Computed values

With HSE06 ΔSCF on r2SCAN+rVV10 geometries, we obtain for a surface O atom (bonded to 3 Hf, and to S of the adsorbate; 0.2 Å below the adsorbate-free surface's top heavy atom) beside reacted SF4 (split into F3S (on Hf and O) and F (on Hf)) on clean (-111)-oriented monoclinic HfO2 surface (θ = 0.76 nm⁻²) (remark: its lab check passed, but had no case like this; other products may be lower) a binding energy Eb of the oxygen 1s level with respect to the vacuum level of the surface without adsorbates (calibrated to one measured line) of 538.71 eV and an O 1s binding energy shift relative to the substrate peak of 3.23 eV.